{"formula": "In on Al's site near the interface of amorphous Al2O3 on amorphous In3GaZn2O8", "case": "0.3 Å into the amorphous Al2O3 from interface 1, at a site bonded to 4 O, Fermi level at the VBM of amorphous In3GaZn2O8, against tetragonal In and fcc Al", "xc": "HSE", "remark": "one site in one model; a hybrid's energy for a metal is a doubtful reference; not checked against measurements", "ΔE_f, charge state 0 [eV]": 4.53}
{"formula": "polar orthorhombic (Pca21) HfO2 with La on 12.5% of the cation sites and compensating vacancies on 3.12% of the O sites, with the dopants filling adjacent cation planes in turn, normal to the polar phase's a axis", "case": "stress-free, Hf28La4O62 cell", "xc": "GGA-PBEsol", "remark": "not checked against measurements", "orientationally averaged ε_∞": 5.06}
{"formula": "elementary step CH2C* → CH2* + C* on CoAl(110) with mixed Al/Co termination", "xc": "harmonic transition-state theory on RPBE//rev-vdW-DF2", "log10(k_rev/s⁻¹) at 300 °C, per site at unit coverages": 1.1}
{"formula": "TiO2 (anatase, 16 f.u.) with Zn on 1 of the Ti sites and F on 2 of the O sites", "case": "space group P-4m2, lowest-energy configuration sampled, fully relaxed at zero pressure, a ≤ b in the parent anatase frame", "xc": "PBEsol on r2SCAN+rVV10 geometries", "remark": "not checked against measurements", "average a-axis dynamical effective charge of titanium [e]": 6.23, "average Born effective charge of Ti along the b axis [e]": 6.23, "average c-axis Born charge of titanium [e]": 5.69, "average a-axis dynamical effective charge of zinc [e]": 2.93, "average Born effective charge of Zn along the b axis [e]": 2.93, "average c-axis Born charge of zinc [e]": 2.41}
{"formula": "a-InGaZnO (In:Ga:Zn = 3:1:1)", "case": "Zn atom (bonded to 4 O at 1.88 to 2.11 Å), defect-free quenched configuration #8", "xc": "r2SCAN with semicore states", "remark": "such values missed their lab check; a learned potential made the glass", "⁶⁷Zn NQCC (C_Q) [MHz]": 28.8}
{"formula": "theta-Al2O3", "sg": "C2/m", "case": "pair made of Hf replacing Al and Mg replacing Al, lowest-energy configuration for each charge state", "xc": "HSE", "remark": "not checked against measurements", "change in defect formation energy at -1.5% volumetric strain under hydrostatic deformation, charge state 0 [meV]": 305, "change in defect formation energy at +1.5% volumetric strain under hydrostatic deformation, charge state 0 [meV]": -300, "change in defect formation energy at -2% biaxial strain in the (001) plane for charge state 0 [meV]": 593, "change in defect formation energy at +2% biaxial strain in the (001) plane for charge state 0 [meV]": -618, "formation energy change ΔE_form of the defect in charge state 0 (uniaxial stress ∥ [100], -1% strain) [meV]": 74, "formation energy change ΔE_form of the defect in charge state 0 (uniaxial stress ∥ [100], +1% strain) [meV]": -75}
{"formula": "a single Mg adatom at an A step (with a square microfacet) of Ti(0001)", "xc": "RPBE", "remark": "the same calculation in r2SCAN+rVV10 missed its lab check on metal adatoms", "E_ad at the lower side of the step edge (isolated-atom reference, negative = stable) [eV]": -1.860}
{"formula": "N at the Σ9 (114)[1-10] symmetric tilt boundary in body-centred cubic W", "case": "solute coverage 1.17 atoms/nm²", "xc": "r²SCAN", "remark": "this method missed its lab check", "strongest-binding-site segregation energy, relative to the most stable site in bulk W (negative if bound) [eV]": -2.61}
{"formula": "dehydrated a-SiO2 (strained, exposed Si sites, 1.4 free OH nm⁻²)", "case": "C atom (bonded to 3 H and C; 3.6 Å above the adsorbate-free surface's top heavy atom) of intact adsorbed AlEt3, at a coverage of 0.69/nm²", "xc": "HSE06 ΔSCF on r2SCAN+rVV10 geometries", "remark": "not checked against measurements; one small patch, and a learned potential made the glass; the surface is metastable, as it has a lower form; at best metastable, as a reacted form is lower", "C 1s BE shift from gas-phase Et3Al (reference atom: C bonded to 3 H and C) [eV]": -0.81}
{"formula": "AlN:Mg,Mo (6.25 and 2.08 cat%, respectively), layered hexagonal structure with the layers fixed flat", "case": "zero pressure, one Al44Mg3MoN48 SQS", "xc": "r2SCAN+rVV10", "remark": "the same calculation in HSE06 missed its lab check", "calculated bandgap (counting any defect levels) [eV]": 0.71}
{"formula": "reaction Hf(CH3)(Cp)* → Hf(CH3)* + (Cp)* on Hf/N-terminated HfN(100)", "xc": "r2SCAN+rVV10//rev-vdW-DF2", "remark": "the same calculation in rev-vdW-DF2 missed its lab check; DFT didn't follow the whole path", "E_a from the adsorbed reactant [eV]": 1.59}
{"formula": "bare GaSb(110)", "case": "etch step (*Sb)2(*SbBr)GaBr → the surface without it + GaBr(g) (GaBr leaving; once the site has reacted with 1 Br2), 1.58 nm² cell", "xc": "r2SCAN+rVV10", "ZPE(separated products) − ZPE(reactants) [eV]": -0.04}